[PBEsol] orthorhombic As2 Ga1 Ni8 (space group Immm), (011) facet, NM calculation: work function Φ = 4.70 eV
[r2SCAN+rVV10] hexagonal Al3 C4 Zr2 (space group P63/mmc): volume = 11.9 Å³ per atom